compound	theory	remark	result
wolframite indium niobate (010) covered by α-B$_{6}$O(0001)	r2SCAN+rVV10	-	work of separation per unit area 3.33 J/m2; shortest film–substrate distance 1.41 angstrom; interfacial dipole energy 1.15 eV
cubic ceria(111)/cubic barium fluoride (111)	r2SCAN+rVV10 with HSE06 band edges	-	band offset VBM(CeO$_{2}$) − VBM(BaF$_{2}$) 2.39 eV; band offset CBM(CeO$_{2}$) − CBM(BaF$_{2}$) -2.97 eV
orthorhombic AlGaN$_{2}$(010) [wurtzite (10-10)]/rhombohedral CaSnF$_{6}$(11$\bar{2}$0)	r2SCAN+rVV10 with HSE06 band edges	-	band offset VBM(AlGaN$_{2}$) − VBM(CaSnF$_{6}$) 4.27 eV; band offset CBM(AlGaN$_{2}$) − CBM(CaSnF$_{6}$) 0.69 eV
tetragonal molybdenum dioxide (100) covered by hexagonal nickel antimonide (10$\bar{1}$0)	r2SCAN+rVV10	-	work of separation per unit area 0.60 J/m2; shortest film–substrate distance 2.08 angstrom; work function difference (NiSb minus MoO$_{2}$) -1.56 eV
AlAsP (P content 12.5%)/Al$_{0.5625}$Ga$_{0.4375}$As$_{0.875}$P$_{0.125}$ heterojunction grown on GaAs(001)	HSE06 + spin-orbit coupling	-	band offset CBM(Al$_{0.5625}$Ga$_{0.4375}$As$_{0.875}$P$_{0.125}$) − CBM(AlAs$_{0.875}$P$_{0.125}$) 0.223 eV; band offset VBM(AlAs$_{0.875}$P$_{0.125}$) − VBM(Al$_{0.5625}$Ga$_{0.4375}$As$_{0.875}$P$_{0.125}$) -0.259 eV; calculated energy gap of AlAs$_{0.875}$P$_{0.125}$ 1.974 eV; calculated energy gap of Al$_{0.5625}$Ga$_{0.4375}$As$_{0.875}$P$_{0.125}$ 1.937 eV
monoclinic ScAl$_{3}$N$_{4}$(010) [wurtzite (11-20)]/tetragonal Ga$_{2}$AsP(100) [zincblende (110)]	r2SCAN+rVV10 with HSE06 band edges	-	band offset VBM(ScAl$_{3}$N$_{4}$) − VBM(Ga$_{2}$AsP) -1.77 eV; band offset CBM(ScAl$_{3}$N$_{4}$) − CBM(Ga$_{2}$AsP) 1.51 eV
hexagonal aluminum nitride (10$\bar{1}$0) covered by rhombohedral LaCuO$_{2}$(01$\bar{1}$2)	r2SCAN+rVV10	-	work of separation per unit area 1.57 J/m2; shortest film–substrate distance 1.79 angstrom; interfacial dipole energy -1.33 eV
In0.6875Al0.3125As0.5625P0.4375/In0.9375Ga0.0625P on InP(110)	HSE06 + spin-orbit coupling	-	band offset CBM(In$_{0.9375}$Ga$_{0.0625}$P) − CBM(In$_{0.6875}$Al$_{0.3125}$As$_{0.5625}$P$_{0.4375}$) -0.161 eV; band offset VBM(In$_{0.6875}$Al$_{0.3125}$As$_{0.5625}$P$_{0.4375}$) − VBM(In$_{0.9375}$Ga$_{0.0625}$P) 0.129 eV; calculated energy gap of In$_{0.6875}$Al$_{0.3125}$As$_{0.5625}$P$_{0.4375}$ 1.382 eV; calculated energy gap of In$_{0.9375}$Ga$_{0.0625}$P 1.351 eV
cubic cobalt disilicide (110) contact to tetragonal strontium molybdate (001)	r2SCAN+rVV10 with HSE06 band edges	this method failed a lab check: a barrier's change between two metals on one substrate	E$_{c}$ − E$_{F}$ at the interface 0.75 eV; E$_{F}$ − E$_{v}$ at the interface 4.43 eV
zinc-blende beryllium telluride (110)/cubic copper(I) bromide (110)	r2SCAN+rVV10	not checked against measurements	band offset VBM(BeTe) − VBM(CuBr) 0.01 eV; band offset CBM(BeTe) − CBM(CuBr) 1.18 eV
zinc-blende aluminum antimonide (110)/cubic boron phosphide (110)	r2SCAN+rVV10 with HSE06 band edges	-	band offset VBM(AlSb) − VBM(BP) 0.17 eV; band offset CBM(AlSb) − CBM(BP) -0.22 eV
P41212 SiO2(101) on P63/mmc WS2(0001)	r2SCAN+rVV10 with HSE06 band edges	-	band offset VBM(SiO$_{2}$) − VBM(WS$_{2}$) -4.12 eV; band offset CBM(SiO$_{2}$) − CBM(WS$_{2}$) 1.93 eV